First-principles data

Crystal	Symmetry	System	Functional	Remark	Result
MoSeTe	P63mc	-	vdW-DF-cx	-	mean atomic volume 22.7 Å³/atom
SiSn	F-43m, cubic	-	WC	-	reciprocal of the direction-averaged inverse hole effective mass 0.084 m_e; Hill shear modulus 38.26 GPa; isotropic Young's modulus in the Voigt–Reuss–Hill (VRH) scheme 95.21 GPa; stiffness matrix element C11 98.65 GPa; stiffness matrix element C12 43.75 GPa
PtHfSe4	P2/m, monoclinic	ε_biax = -2% in the (100) plane	PBE+D3(BJ)	-	longest Hf–neighbour distance in the first coordination sphere 2.653 angstrom; relative change in the (100) interplanar spacing 1.784 %
Ta3NbC4	Cmmm	-	DFT (PBEsol)	-	formation energy from the elements -0.67 eV atom⁻¹
chromium(III) fluoride	R-3c, rhombohedral	-	DFT (r2SCAN)	-	total magnetic moment per atom 0.75 μB/atom
InCu3O2	R-3m	at 7.5 GPa	DFT (PBEsol)	-	frequency of the lowest Γ-point optical mode (negative values denote imaginary frequencies) 65.66 cm⁻¹
CuCo7Ta4	C2/m, monoclinic	ε_biax = +1% in the (100) plane	DFT (PBE)	-	electronic DOS in a window of about ±0.4 eV centered on the Fermi energy 1.352 states/eV per atom
Ni2PdCo3	P3m1, trigonal	-	DFT (PBEsol)	-	formation energy from the elements 0.07 eV atom⁻¹
AlBN2	Pmmn, orthorhombic	-	rev-vdW-DF2	without LO-TO splitting	highest phonon wavenumber at q = 0 (without LO–TO splitting) 1227 cm⁻¹
Pt2CoSi6	Immm, orthorhombic	-	optB86b-vdW	doubtful: it includes the strain energy of another functional's geometry	formation energy from the elements -0.43 eV atom⁻¹
Pb2ZrTiO6	P4/mmm	-	DFT (PBE)	doubtful	electron band mass 0.77 m_e
Ga2BAs3	P3m1, trigonal	ε_biax = +3.6% in the (10-10) plane	PET-MAD-S 1.6 (machine-learned potential)	-	mean atomic volume 20.7 Å³/atom
CuYOS	Pmm2, orthorhombic	ε_biax = +1.6% in the (001) plane	DFT (PBEsol)	-	energy difference ΔE with respect to the unstrained lattice 4.703 meV per atom
Mg2Hg2Se3Te	Cm	-	DFT (PBE)	-	computed direct gap Eg,dir 0.299 eV
Cu4NH	P-43m, cubic	-	PBE+D3(BJ)	without LO-TO splitting	highest phonon wavenumber at q = 0 (without LO–TO splitting) 1381 cm⁻¹
Al3ScO6	R-3, rhombohedral	-	r2SCAN+rVV10	doubtful: it includes the strain energy of another functional's geometry	formation energy from the elements -3.49 eV atom⁻¹